{"compound": "amorphous-phase TiO2", "system": "one N2 molecule, at one cell's lowest site, centred 2.51 Å from the nearest atom of the undisturbed glass, closest contact N to O 2.66 Å", "method": "rev-vdW-DF2 on r2SCAN+rVV10 geometries", "remark": "not checked against measurements; a learned potential made the glass", "gas insertion energy E_ins (w.r.t. the free gas, negative for binding) [eV]": 0.47}
{"compound": "Ti2AlN (titanium aluminum nitride)", "space_group": "P63/mmc, no. 194", "system": "palladium at the aluminum position (Pd_Al)", "method": "DFT (r2SCAN)", "remark": "not checked against measurements", "Pd impurity formation energy, referenced to bulk Pd and bulk Al [eV]": 0.09}
{"compound": "NbC (niobium carbide)", "space_group": "Fm-3m, no. 225", "system": "iridium at the carbon position (Ir_C)", "method": "RPBE on r2SCAN geometries", "remark": "not checked against measurements; the ideal crystal is unstable in this method", "heat of solution of iridium (references: bulk Ir, diamond-phase carbon) [eV]": 4.18}
{"compound": "NbN (niobium nitride)", "space_group": "P-6m2, no. 187", "system": "osmium at the nitrogen position (Os_N)", "method": "optB86b-vdW on r2SCAN geometries", "remark": "not checked against measurements; may not be converged with the cell's size", "solution energy of Os relative to bulk Os and N2 [eV]": 10.90}
{"compound": "an extra Rh atom in amorphous Hf2Si2O5N2", "system": "charge +3, Fermi level at mid-gap, mean over cells' lowest sites", "method": "r2SCAN+rVV10 on r2SCAN geometries", "remark": "not checked against measurements; a learned potential made the glass; charge or spin leaves the guest in some cells", "solution energy referenced to bulk Rh [eV]": 3.61, "solution energy relative to an isolated Rh atom [eV]": -2.18}
{"compound": "TiSi (titanium silicide)", "space_group": "Pnma, no. 62", "system": "copper at the titanium position (Cu_Ti)", "method": "RPBE on r2SCAN geometries", "remark": "not checked against measurements", "Cu impurity formation energy, referenced to bulk Cu and bulk Ti [eV]": 2.76}
{"compound": "NbAl3", "space_group": "I4/mmm", "system": "Cl trapped at a vacancy of Al, the lowest of the inequivalent Al sites, Cl next to 4 Nb and 8 Al, including the vacancy's formation, Cl taken from HCl with release of H2, removed Al referred to the pure element", "method": "DFT (r2SCAN)", "remark": "not checked against measurements", "heat of solution without zero-point correction [eV]": 4.04, "zero-point-corrected energy of solution ΔE_sol [eV]": 4.02}
{"compound": "an extra Ca atom in borosilicate glass with four B to 15 Si", "system": "charge +2, Fermi level at mid-gap, mean over cells' lowest sites", "method": "DD-PBE0 on r2SCAN geometries", "remark": "not checked against measurements; the glass is a bond-switching model", "solution energy relative to an isolated Ca atom [eV]": -4.58}